Calculated properties

BaMg₂Au₂ (I4/mmm) / MN15-L / electronic density of states near the Fermi level (within about 0.2 eV) 0.475 states/eV per atom